formula; symmetry; case; method; result
Ca3Ga2As4; Pnnm; (110) surface, ending in As over Ga, Ca and As; r2SCAN; "filled surface states above valence top 0.20 eV; tensile surface stress averaged over directions 0.1 N/m"
Gd2GeO5; P21/c, no. 14; (10-1)-oriented surface, terminated by O over O and O; r2SCAN; "filled surface states above valence top 0.18 eV; tensile surface stress averaged over directions 2.2 N/m"
Y2Si2O7; Pnma; (010) surface, ending in Y over 2 O; r2SCAN; "filled surface states above valence top 0.19 eV; empty surface states below conduction bottom 2.41 eV; tensile surface stress averaged over directions -0.8 N/m"
ScAl(BO3)2; R-3, no. 148; (2-1-16)-oriented surface, terminated by O over B, O, O, O, ScAl and O; r2SCAN; "filled surface states above valence top 0.73 eV; tensile surface stress averaged over directions 1.1 N/m"
beta-La2WO6; -; (100)-oriented surface, terminated by a half layer of La4O2 over 4 O; r2SCAN; "filled surface states above valence top 0.18 eV; tensile surface stress averaged over directions 0.0 N/m"
rubidium cadmium tribromide (RbCdBr3); Pnma, no. 62; (011)-oriented surface, terminated by Br over Cd; r²SCAN+rVV10; "filled surface states above valence top 0.23 eV; tensile surface stress averaged over directions 0.1 N/m"
BaYZn3GaO7; P63mc, no. 186; (10-10)-oriented surface, terminated by a half layer of O over BaYZn; r2SCAN; "filled surface states above valence top 0.78 eV; empty surface states below conduction bottom 0.31 eV; tensile surface stress averaged over directions 0.1 N/m"
Sc2V3O8; P-1, no. 2; (001)-oriented surface, terminated by Sc over 2 O; r²SCAN+U; "filled surface states above valence top 0.16 eV; empty surface states below conduction bottom 0.25 eV; tensile surface stress averaged over directions -2.4 N/m"